With PBEsol, we obtain for siderite (FeCO₃) (R3̄c) (-0.8% isotropic strain within the (0001) plane) a net moment of 0.80 μB per atom. Calculations on CuCd2ZnO4 (P3m1) with PBE yield a net moment of 0.09 μB per atom. Calculations on aluminum vanadium arsenide (Al₃V₂As₃) (R32) with LDA yield a net moment of 0.29 μB per atom. With LDA, we obtain for Br2 Mn1 N2 V1 (P6̄m2) (-0.75% isotropic strain within the (0001) plane) a net moment of 0.86 μB per atom. Calculations on the Co-Ir compound CoIr (R3̄m) with r2SCAN (remark: not the ground state) yield a net moment of 1.18 μB per atom. With optB86b-vdW, we obtain for W3Mn3B4 (Amm2) (+3% uniaxial strain along [001], other dimensions held) a net moment of 0.52 μB per atom. With revPBE, we obtain for the Co-Cu-Al compound CoCuAl (Imma) (under 12 GPa) a net moment of 0.28 μB per atom. With revTPSS, we obtain for FeOCl (P2/c) a net moment of 0.00 μB per atom.